{"formula": "SiFI3(ads) → SiI3(ads) + F(ads) on CoSi2(110) with mixed Co/Si termination", "xc": "harmonic transition-state theory on optB88-vdW//rev-vdW-DF2", "remark": "the same calculation in rev-vdW-DF2 missed its lab check on barriers; the path may rise further; only an estimate, as no saddle converged; further bonds break past the saddle", "log10(kf/s⁻¹) at 200 °C": 12.1, "log10(kf/s⁻¹) at 300 °C": 12.1, "log10(kf/s⁻¹) at 400 °C": 12.1, "log10 of the reverse rate constant in s⁻¹ at 300 °C, per site at unit coverages": 4.3, "common logarithm of the reaction probability per molecule striking the surface from the gas at 300 °C": 0.0}